Computed values

CaRu2BGe2 (P4/mmm), neutral B vacancy, 24-atom cell
functional: BEEF-vdW
DOS within ~0.4 eV of E$_F$: 0.348 states/eV per atom

Sc$_2$ZrCoCu$_2$Al$_3$ (Amm2), V$_{Sc}^{0}$, supercell of 36 atoms
functional: DFT-PBEsol
DOS within ~0.4 eV of E$_F$: 0.855 states/eV per atom

Si$_3$CGe$_2$ (P3m1), Ge$_{i}^{0}$, supercell of 24 atoms
functional: rSCAN
remark: doubtful: the cells may differ in a second way, such as a distortion that only some of them made, so their differences needn't come from the stated change
DOS within ~0.4 eV of E$_F$: 0.235 states/eV per atom

Ta$_8$HfVB$_{12}$ (C2/m)
functional: DFT-PBEsol
DOS within ~0.4 eV of E$_F$: 0.257 states/eV per atom
mixing energy relative to Ta$_4$VB$_6$ and Ta$_4$HfB$_6$ in the Cmmm structure: 7.218 meV/atom

La$_2$TiIr$_4$Ge$_3$ (P$\bar{4}$m2), Ti$_{Ge}^{0}$ (4-fold site), supercell of 30 atoms
functional: hybrid DFT (HSE06)
remark: doubtful: the average over energy may be far from the value at the Fermi level itself, and can even change the other way
DOS within ~0.4 eV of E$_F$: 0.504 states/eV per atom

Hf$_3$Nb$_3$CoSb$_2$ (P$\bar{6}$2m)
functional: r2SCAN+rVV10
DOS within ~0.4 eV of E$_F$: 0.503 states/eV per atom

Ir$_2$AgZn$_9$ (P4/mmm), Al$_{Zn}$ (site 1 of 4), on 1 of 36 sublattice sites
functional: hybrid DFT (HSE06)
DOS within ~0.4 eV of E$_F$: 0.228 states/eV per atom

FeCo$_2$NiB$_4$ (Pm), Ga$_{B}$ (site 3 of 4), on 1 of 16 sublattice sites
functional: hybrid DFT (HSE06)
DOS within ~0.4 eV of E$_F$: 0.103 states/eV per atom

MoSi2-type Ti2Pd (I4/mmm), Lu substituting for Ti, 1 in 18
functional: MS-PBEl
DOS within ~0.4 eV of E$_F$: 0.731 states/eV per atom

Hf$_3$Si$_2$ (P4/mbm), Bi$_{Si}$, on 1 of 12 sublattice sites
functional: DFT-PBEsol
DOS within ~0.4 eV of E$_F$: 0.634 states/eV per atom

Fe3Si (P4/mmm), neutral Si vacancy, 32-atom cell
functional: DFT-PBEsol
DOS within ~0.4 eV of E$_F$: 0.999 states/eV per atom
near-E$_F$ spin polarization: 4.55 %
largest atomic spin magnetic moment: 2.281 μ_B

Pt2NiCuAl6 (Cm), Zn substituting for Pt (next to 8 Al, 2 Cu and 1 Pt), 1 in 6
functional: DFT (r2SCAN)
DOS within ~0.4 eV of E$_F$: 0.195 states/eV per atom

Nb$_2$RhAl$_3$ (P6$_3$/mmc), V$_{Rh}^{0}$, supercell of 36 atoms
functional: DFT-PBEsol
DOS within ~0.4 eV of E$_F$: 0.612 states/eV per atom

Y$_5$Hf$_3$As$_8$ (R$\bar{3}$m), Ge$_{As}$ (next to 3 Hf and 3 Y), on 1 of 16 sublattice sites
functional: DFT (r2SCAN)
DOS within ~0.4 eV of E$_F$: 0.270 states/eV per atom

TaTiNi$_{10}$ (C2/m)
functional: hybrid DFT (HSE06)
DOS within ~0.4 eV of E$_F$: 0.513 states/eV per atom
maximum zone-centre phonon frequency ω$_{max}$ of the modelled cell: 275.7 cm^-1
mixing energy relative to TaNi$_5$ and TiNi$_5$ in the Cmmm structure: -1.082 meV/atom

ZrCo$_5$ (F$\bar{4}$3m), Au$_{Co}$ (16-fold site), on 1 of 20 sublattice sites
functional: revTPSS
DOS within ~0.4 eV of E$_F$: 1.269 states/eV per atom
near-E$_F$ spin polarization: -69.14 %
net spin magnetic moment per cell: 26.15 μ_B
largest atomic spin magnetic moment: 1.735 μ_B

BaSr$_{15}$ (P4/mmm), Ba$_{i}^{0}$, supercell of 32 atoms
functional: r2SCAN+D3(BJ)-ATM+SOC
DOS within ~0.4 eV of E$_F$: 1.229 states/eV per atom

Ba$_3$NbTi$_2$O$_9$ (P$\bar{3}$m1)
functional: DFT (r2SCAN)
DOS within ~0.4 eV of E$_F$: 0.208 states/eV per atom

IrCuO4 (I41md)
functional: DFT (r2SCAN)
DOS within ~0.4 eV of E$_F$: 0.556 states/eV per atom

AuGeP$_2$ (I$\bar{4}$2d)
functional: DFT (r2SCAN)
DOS within ~0.4 eV of E$_F$: 0.419 states/eV per atom

Sn$_2$Ge$_3$ (C2), Bi$_{Sn}$ (next to 2 Ge and 2 Sn), on 1 of 12 sublattice sites
functional: DFT (r2SCAN)
DOS within ~0.4 eV of E$_F$: 0.142 states/eV per atom

ScMoB2 (Amm2), neutral B vacancy (8-fold site), 28-atom cell
functional: vdW-DF3-opt1
DOS within ~0.4 eV of E$_F$: 0.490 states/eV per atom

Nb8Al (Fmmm), Zr substituting for Nb (next to 2 Al and 12 Nb), 12.5% Zr
functional: rev-vdW-DF2
DOS within ~0.4 eV of E$_F$: 1.123 states/eV per atom

PtTiNb$_2$S$_8$ (P3m1), Pt$_{S}^{0}$ (site 5 of 8), supercell of 36 atoms
functional: r2SCAN+D3(BJ)-ATM+SOC
DOS within ~0.4 eV of E$_F$: 0.389 states/eV per atom

K$_2$AuBr$_4$ (P4/mmm), V$_{Br}^{0}$, supercell of 28 atoms
functional: vdW-DF3-opt2
DOS within ~0.4 eV of E$_F$: 0.264 states/eV per atom

La$_5$Rh$_2$In (Fmmm), Pt$_{Rh}$, on 1 of 8 sublattice sites
functional: HSEsol
DOS within ~0.4 eV of E$_F$: 0.837 states/eV per atom

ScGe2BiSe5 (P3m1), Ag substituting for Ge (site 2 of 2), 1 in 8
functional: vdW-DF3-opt2
DOS within ~0.4 eV of E$_F$: 0.160 states/eV per atom

VCo3 (Pm-3m), Pd substituting for Co, 1 in 24
functional: HSEsol
DOS within ~0.4 eV of E$_F$: 0.413 states/eV per atom

Ca$_2$Pt$_3$AlGe$_4$ (P$\bar{4}$m2), V$_{Pt}^{0}$ (8-fold site), supercell of 30 atoms
functional: DFT (r2SCAN)
DOS within ~0.4 eV of E$_F$: 0.376 states/eV per atom

L13 Pt$_3$Cu, V$_{Cu}^{0}$, supercell of 32 atoms
functional: DFT-PBEsol
DOS within ~0.4 eV of E$_F$: 0.995 states/eV per atom

Ir$_7$Co (Fm$\bar{3}$m), Al$_{Co}$, on 1 of 4 sublattice sites
functional: mTASK
DOS within ~0.4 eV of E$_F$: 0.720 states/eV per atom
near-E$_F$ spin polarization: -8.62 %
net spin magnetic moment per cell: 10.32 μ_B
largest atomic spin magnetic moment: 2.379 μ_B

LaYSeS (R3m), Hf substituting for Y, 1 in 7
functional: DFT (r2SCAN)
DOS within ~0.4 eV of E$_F$: 0.450 states/eV per atom